Computed values

Within DFT (PBEsol), Cs3SF [Pm-3m] (remark: without LO-TO splitting) is found to have a highest Γ-point phonon frequency of 204 cm-1.